[r²SCAN] Mg2Pt3Al (Cmmm): average DOS within approximately ±0.4 eV of the Fermi level = 0.226 states/eV per atom
[SOGGA] Sn2Nb (I4/mcm): average DOS within approximately ±0.4 eV of the Fermi level = 0.601 states/eV per atom
[r2SCAN+SOC] Al3PdTa2 (P63/mmc): average DOS within approximately ±0.4 eV of the Fermi level = 0.369 states/eV per atom
[WC] In3AgRh2Y3 (P-62m), point defect Pb_{In}, 16.7% Pb: average DOS within approximately ±0.4 eV of the Fermi level = 0.584 states/eV per atom
[r²SCAN] ordered Mg3In0.75Ga0.25 (P4/mmm), point defect Al_{Mg} (site 4 of 5), 1 in 48: average DOS within approximately ±0.4 eV of the Fermi level = 0.348 states/eV per atom
[r²SCAN] Al6Rh6SiGe2 (R-3): average DOS within approximately ±0.4 eV of the Fermi level = 0.381 states/eV per atom, Rh2Al2Si–Rh2Al2Ge mixing energy (P-3m1 endmembers as reference) = 0.755 meV atom⁻¹
[r²SCAN] Pd4Fr8SbAs3 (Imm2): average DOS within approximately ±0.4 eV of the Fermi level = 0.566 states/eV per atom, Fr2PdAs–Fr2PdSb mixing energy (Amm2 endmembers as reference) = -7.068 meV atom⁻¹
[r²SCAN] Ga4Ir2RuSr (R-3m), point defect Ca_{Sr}, 1 in 4: average DOS within approximately ±0.4 eV of the Fermi level = 0.355 states/eV per atom
[PBEsol+SOC] GdCoSi3 (Fmm2): average DOS within approximately ±0.4 eV of the Fermi level = 0.380 states/eV per atom, largest local magnetic moment (spin contribution) = 6.696 μB, maximum absolute site-resolved orbital moment m_orb = 0.066 μB
[GGA-PBEsol] Ti5Se4 (I4/m), point defect B_{Se}, 1 in 12: average DOS within approximately ±0.4 eV of the Fermi level = 0.804 states/eV per atom
[GGA-PBEsol] BiPtSb (P213), point defect Pt_{Bi}^0, 24-atom cell: average DOS within approximately ±0.4 eV of the Fermi level = 0.352 states/eV per atom
[HSE06] Ti4Zr2HfN7 (R3m), point defect B_{N} (site 7 of 7), 14.3% B: average DOS within approximately ±0.4 eV of the Fermi level = 0.284 states/eV per atom
[r²SCAN] Pd14CrV (P4/mmm), point defect Va_{Pd}^0 (site 2 of 5), 32-atom cell: average DOS within approximately ±0.4 eV of the Fermi level = 1.192 states/eV per atom, spin polarization around the Fermi energy = 32.15 %, largest local magnetic moment (spin contribution) = 3.351 μB
[TASK] ordered W0.25Mo0.75 (P2/m), point defect N_{i}^0, 32-atom cell: average DOS within approximately ±0.4 eV of the Fermi level = 0.567 states/eV per atom
[r²SCAN] PbIr (Cmcm): average DOS within approximately ±0.4 eV of the Fermi level = 0.547 states/eV per atom
[HSE06+D3(BJ)] TaHfS2Se2 (P-3m1), point defect Te_{Se}, 1 in 8: average DOS within approximately ±0.4 eV of the Fermi level = 0.273 states/eV per atom
[BEEF-vdW] Pt2YCa (P4/mmm), point defect Y_{Pt}^0, 32-atom cell: average DOS within approximately ±0.4 eV of the Fermi level = 0.508 states/eV per atom
[BEEF-vdW] Cu2RuSc8 (P-1): average DOS within approximately ±0.4 eV of the Fermi level = 0.881 states/eV per atom
[HISS] NiAs-type CuSn, point defect Ni_{Sn}, 1 in 16: average DOS within approximately ±0.4 eV of the Fermi level = 0.271 states/eV per atom
[GGA-PBEsol] BiNbMg14 (P-6m2): average DOS within approximately ±0.4 eV of the Fermi level = 0.504 states/eV per atom
[r2SCAN+SOC] ZnIr2V (P4/mmm): average DOS within approximately ±0.4 eV of the Fermi level = 0.715 states/eV per atom
[r²SCAN] V2TiHfSe8 (C2/m): average DOS within approximately ±0.4 eV of the Fermi level = 0.402 states/eV per atom, spin polarization around the Fermi energy = 66.15 %, largest local magnetic moment (spin contribution) = 1.422 μB
[GGA-PBEsol] MoPt2 (Cmcm), neutral Pt vacancy, 36-atom cell: average DOS within approximately ±0.4 eV of the Fermi level = 0.609 states/eV per atom
[r²SCAN] Cu2Ag5Co7 (P3m1): average DOS within approximately ±0.4 eV of the Fermi level = 0.599 states/eV per atom, spin polarization around the Fermi energy = -54.83 %, largest local magnetic moment (spin contribution) = 2.020 μB
[GGA-PBEsol] AlZr2Sc (P4/mmm), point defect Hf_{Zr}, 6.25% Hf: average DOS within approximately ±0.4 eV of the Fermi level = 0.942 states/eV per atom
[GGA-PBEsol] FeCo3B4 (Pm), neutral Fe vacancy, 32-atom cell: average DOS within approximately ±0.4 eV of the Fermi level = 0.593 states/eV per atom, spin polarization around the Fermi energy = -15.97 %, total spin magnetic moment of the cell = 1.728 μB, largest local magnetic moment (spin contribution) = 0.926 μB
[GGA-PBEsol] AuPt2CaO6 (C2/m), point defect S_{O} (3-fold site), 1 in 18: average DOS within approximately ±0.4 eV of the Fermi level = 0.262 states/eV per atom
[LDA] NbGe2 (P6422): average DOS within approximately ±0.4 eV of the Fermi level = 0.359 states/eV per atom
[GGA-PBEsol] Heusler-type trimanganese silicide, point defect Bi_{Si}, 12.5% Bi (remark: doubtful): average DOS within approximately ±0.4 eV of the Fermi level = 0.911 states/eV per atom, spin polarization around the Fermi energy = 65.18 %, total spin magnetic moment of the cell = 9.446 μB, largest local magnetic moment (spin contribution) = 2.388 μB
[GGA-PBEsol] VFe4Au (F-43m), Ta substituting for V, 1 in 4 (remark: doubtful): average DOS within approximately ±0.4 eV of the Fermi level = 0.763 states/eV per atom, spin polarization around the Fermi energy = -13.95 %, total spin magnetic moment of the cell = 24.59 μB, largest local magnetic moment (spin contribution) = 1.852 μB
[BLYP] Rh2Zn4GeSi (P-6m2): average DOS within approximately ±0.4 eV of the Fermi level = 0.205 states/eV per atom
[optPBE-vdW] Zr2TiCo6P6 (Fmmm): average DOS within approximately ±0.4 eV of the Fermi level = 0.610 states/eV per atom, spin polarization around the Fermi energy = -3.30 %, largest local magnetic moment (spin contribution) = 0.494 μB